First-principles data

With GGA-PBE, we obtain for Ba2ZrRuO6 (space group Fm-3m) (-3% isotropic strain within the (001) plane) (remark: doubtful) a strain-induced change in total energy of 30.53 meV/atom.
With GFN1-xTB (tight binding), we obtain for Sn3Ge5 (space group Pm) (+1% isotropic strain within the (001) plane) a strain-induced change in total energy of 1.460 meV/atom and a mean in-plane stress σ∥ (positive = tensile) of 0.852 GPa.
Calculations on Al3P2As (space group P3m1) (ε_biax = -3.6% in the (0001) plane, all other strains zero) with GGA-PBEsol yield a strain-induced change in total energy of 37.65 meV/atom and a mean in-plane stress σ∥ (positive = tensile) of -8.391 GPa.
Calculations on Pb3ZrTi2O9 (space group Pmm2) (+2% biaxial strain in the (001) plane) with GGA-PBE yield a strain-induced change in total energy of 3.346 meV/atom and a mean in-plane stress σ∥ (positive = tensile) of 1.903 GPa.
With PET-MAD-S 1.6 (machine-learned potential), we obtain for LaCuOS (space group P4/nmm) (+3% uniaxial strain along [110], other dimensions held) a strain-induced change in total energy of 6.963 meV/atom and a tension-positive uniaxial stress of 4.259 GPa.
Calculations on PtNiCu6 (space group P4/mmm) (ε_biax = +4.5% in the (001) plane, all other strains zero) with GGA-PBE (remark: doubtful) yield a strain-induced change in total energy of 44.46 meV/atom.
Calculations on BaSrZr2O6 (space group Amm2) (+1.5% isotropic strain within the (001) plane) with GGA-PBEsol yield a strain-induced change in total energy of 5.730 meV/atom and a mean in-plane stress σ∥ (positive = tensile) of 4.366 GPa.
With GGA-PBE, we obtain for Cu12Sn2SiGe (space group Fmm2) (ε_biax = -3% in the (010) plane, all other strains zero) (remark: doubtful) a strain-induced change in total energy of 23.48 meV/atom.